otherwise clean (2×1)-Si(001) with a lone C atom right below the active site, reaction GeH3* → GeH2* + H* (decomposition of an adsorbed fragment; the group's H moves to a surface Si atom that is three or more bonds from its site, and its Ge atom bonds to a surface Si atom that is two bonds from its site) at the two atoms of one dimer (Si-GeH3 and Si-H), 2.36 nm² simulation cell by RPBE//r²SCAN+rVV10 (remark: not checked against measurements; other bonds change too) => reaction energy -1.38 eV
the reaction CH2OH* → CH2* + OH* on N/Ti-terminated TiN(100) by RPBE//rev-vdW-DF2 (remark: not checked against measurements) => reaction energy (each species adsorbed separately) -0.18 eV
dissociation of adsorbed CH3O into adsorbed CH3 and O on Ni/Si-terminated NiSi(010) (b < a < c setting) by RPBE//rev-vdW-DF2 (remark: not checked against measurements) => reaction energy (each species adsorbed separately) -1.17 eV
MoO2(HCl)N_ads → MoO2N_ads + HCl_ads on Mo2N(001) (β phase, Mo/N surface termination) by rev-vdW-DF2 (remark: this method puts whole depositions too far uphill) => reaction energy (each species adsorbed separately) -0.15 eV
the reaction SiClF* → SiCl* + F* on Si-terminated CoSi2(111) by optB88-vdW//rev-vdW-DF2 (remark: not checked against measurements) => reaction energy (each species adsorbed separately) 0.33 eV
Br transfer from adsorbed SiH2Br to the Si/Ti-terminated C54-TiSi2(131) surface (unit cell with a < b < c) to give SiH2* and Br* by optB88-vdW//rev-vdW-DF2 (remark: not checked against measurements) => reaction energy (each species adsorbed separately) -0.86 eV
SiBrCl* → SiCl* + Br* on the Si-terminated Mo3Si(110) surface by r²SCAN+rVV10//rev-vdW-DF2 (remark: not checked against measurements) => reaction energy (each species adsorbed separately) -0.10 eV
amorphous Al2O3 with 7.2 OH per 100 Å² of surface, reaction OH* + MeSH → SMe* + H2O (MeSH = methanethiol), 1.11 nm² periodic slab model by HSE06-D3(BJ)//r²SCAN+rVV10 (remark: not checked against measurements; one patch of a glass that a learned potential made; the product isn't quite the equation's; the slab has a lower form) => reaction energy (from the separated reactants to the separated products) 0.00 eV
reaction Al(C2H5)3* + Ti(N(CH3)2)2Cl2* → Al(C2H5)3Cl* + Ti(N(CH3)2)2Cl* on Al-terminated γ-TiAl(110) by RPBE//rev-vdW-DF2 (remark: this method puts whole depositions too far uphill) => reaction energy (each species adsorbed separately) -0.33 eV
H-capped Si0.25Ge0.75(001)-2×1, reaction H* + H* → H2(g) (recombinative desorption) at neighbouring atoms of two dimers in one row (Si-H and Si-H), 2.51 nm² simulation cell by RPBE//r²SCAN+rVV10 (remark: not checked against measurements; one random arrangement of the alloy) => reaction energy (to the separated products) 2.09 eV, reaction energy (to the adsorbed products, before desorption) 2.11 eV, desorption energy of the gaseous product -0.02 eV
reaction Rh(Me-amd)(CO)* → Rh(CO)* + Me-amd* on Rh(111), Me-amd: N,N'-dimethylacetamidinate by RPBE//rev-vdW-DF2 (remark: this method puts whole depositions too far uphill) => reaction energy (each species adsorbed separately) 0.28 eV
surface reaction CH3CO(ads) + O(ads) → CH2CO(ads) + OH(ads) on Ru(0001) by RPBE//rev-vdW-DF2 (remark: not checked against measurements) => reaction energy (each species adsorbed separately) 0.74 eV